DFT results

ordered Hf0.5Zr0.5SeTe in Pm, sheet, 1L nanosheet by PBE -> D(E) averaged from about 0.2 eV below to about 0.2 eV above E_F 0.210 states/eV per atom
Ag2CdSn(010) surface in P2_1/m, 4.8 Å thick by PBE (remark: doubtful) -> D(E) averaged from about 0.2 eV below to about 0.2 eV above E_F 0.420 states/eV per atom
Li2CdSiGe2(11-20) surface in R3m, 6.5 Å thick by PBE -> D(E) averaged from about 0.2 eV below to about 0.2 eV above E_F 0.385 states/eV per atom
gamma TiAl by r²SCAN -> D(E) averaged from about 0.2 eV below to about 0.2 eV above E_F 0.806 states/eV per atom, mean Fermi speed 4.046 10⁵ m/s
NbWMoSi6(100) surface in Fmm2, 9.1 Å thick by PBEsol -> D(E) averaged from about 0.2 eV below to about 0.2 eV above E_F 0.576 states/eV per atom
ordered MoS0.25Se0.25Te1.5 in Pm, sheet, N = 2 layers by PBE+D3(BJ) -> D(E) averaged from about 0.2 eV below to about 0.2 eV above E_F 0.327 states/eV per atom
CaSi, (100) film, about 11 Å thick, with Ba for the outermost Ca by PBEsol -> D(E) averaged from about 0.2 eV below to about 0.2 eV above E_F 0.714 states/eV per atom
ZrTiSi2 in Pmn21, (100) surface, 7.5 Å film by optB88-vdW -> D(E) averaged from about 0.2 eV below to about 0.2 eV above E_F 0.627 states/eV per atom
WMo2Ni2(100) surface in C2/m, 11.9 Å thick by PBE -> D(E) averaged from about 0.2 eV below to about 0.2 eV above E_F 0.904 states/eV per atom
TaSeS in R3m, sheet, 1 layer by LDA -> D(E) averaged from about 0.2 eV below to about 0.2 eV above E_F 0.812 states/eV per atom
Li5In4 in P-3m1 by r²SCAN -> D(E) averaged from about 0.2 eV below to about 0.2 eV above E_F 0.156 states/eV per atom
B2 TiRu in Pm-3m, (110) surface, 12.9 Å film by vdW-DF-cx -> D(E) averaged from about 0.2 eV below to about 0.2 eV above E_F 0.631 states/eV per atom
Mn3Zn2Al in P4/mmm, (110) surface, 5.8 Å film by AM05 -> D(E) averaged from about 0.2 eV below to about 0.2 eV above E_F 0.777 states/eV per atom, spin polarization around the Fermi energy -34.77 %, largest local magnetic moment (spin contribution) 3.683 Bohr magnetons
AgInSn in P3m1, (11-20) surface, 3.5 Å film by LDA -> D(E) averaged from about 0.2 eV below to about 0.2 eV above E_F 0.771 states/eV per atom
β-CoAl(110) surface, 6.0 Å thick by r²SCAN -> D(E) averaged from about 0.2 eV below to about 0.2 eV above E_F 0.738 states/eV per atom
TaWN2(11-20) surface in P3m1, 9.1 Å thick by PBEsol -> D(E) averaged from about 0.2 eV below to about 0.2 eV above E_F 0.425 states/eV per atom
AuCuSnBi(11-20) surface in P3m1, 6.7 Å thick by r²SCAN -> D(E) averaged from about 0.2 eV below to about 0.2 eV above E_F 0.507 states/eV per atom
Ag in Fm-3m, (001) surface, 8.1 Å film by SCC-DFTB (tight binding) -> D(E) averaged from about 0.2 eV below to about 0.2 eV above E_F 0.266 states/eV per atom
YAuGe(11-20) surface in P6_3mc, 4.5 Å thick by PBE (remark: doubtful) -> D(E) averaged from about 0.2 eV below to about 0.2 eV above E_F 0.328 states/eV per atom
PdNi5(001) surface in P2/m, 12.2 Å thick by PBEsol -> D(E) averaged from about 0.2 eV below to about 0.2 eV above E_F 1.775 states/eV per atom, spin polarization around the Fermi energy -80.42 %, largest local magnetic moment (spin contribution) 0.751 Bohr magnetons
TiSi(100) surface in Cmmm, 5.4 Å thick by PBE -> D(E) averaged from about 0.2 eV below to about 0.2 eV above E_F 0.893 states/eV per atom
ThPd(001) surface in Pnma, 8.7 Å thick by r²SCAN (remark: doubtful) -> D(E) averaged from about 0.2 eV below to about 0.2 eV above E_F 1.035 states/eV per atom
CoNiGeSi(010) surface in Pmc2_1, 11.8 Å thick by PBE -> D(E) averaged from about 0.2 eV below to about 0.2 eV above E_F 0.379 states/eV per atom
oP10-FeB4(010) surface, 10.5 Å thick by LDA (remark: doubtful) -> D(E) averaged from about 0.2 eV below to about 0.2 eV above E_F 0.265 states/eV per atom
ZnSiCS in R3m, sheet, N = 3 layers by PBE+D3(BJ) -> D(E) averaged from about 0.2 eV below to about 0.2 eV above E_F 0.225 states/eV per atom
Ta2Nb2C3 in R3m by PBEsol -> D(E) averaged from about 0.2 eV below to about 0.2 eV above E_F 0.332 states/eV per atom, G_H 152.6 GPa, VRH-averaged elastic modulus E 388.1 GPa, C11 521.6 GPa, C12 165.2 GPa, C13 166.4 GPa
HfSeTe in P3m1, sheet, 2 layers by rev-vdW-DF2 -> D(E) averaged from about 0.2 eV below to about 0.2 eV above E_F 0.234 states/eV per atom
ordered TiSi0.5Ge0.5(010) surface in C2/m, 7.3 Å thick by PW91 -> D(E) averaged from about 0.2 eV below to about 0.2 eV above E_F 0.797 states/eV per atom
ordered Hf0.5Zr0.5Si, (010) film, around 11 Å in thickness, indices relative to the ordered structure's axes by r²SCAN -> D(E) averaged from about 0.2 eV below to about 0.2 eV above E_F 0.599 states/eV per atom
WGeSi(010) surface in Cm, 9.2 Å thick by r²SCAN -> D(E) averaged from about 0.2 eV below to about 0.2 eV above E_F 0.533 states/eV per atom
Rb2SbCl6 in Fm-3m by optB88-vdW -> D(E) averaged from about 0.2 eV below to about 0.2 eV above E_F 0.393 states/eV per atom
TiIrO4(010) surface in Cmmm, 6.5 Å thick by PW91 -> D(E) averaged from about 0.2 eV below to about 0.2 eV above E_F 0.646 states/eV per atom